Computed values

crystal; symmetry; theory; plasma frequency [eV]; rms Fermi velocity [×10⁵ m/s]; resistivity times mean free path [×10⁻¹⁶ Ω m²]; lowest plasma frequency [eV]; highest plasma frequency [eV]; resistivity times mean free path along best axis [×10⁻¹⁶ Ω m²]
Cu4YSrBaO8; Amm2, orthorhombic; r2SCAN; 2.35; 4.19; 39.2; 0.59; 3.87; 14.9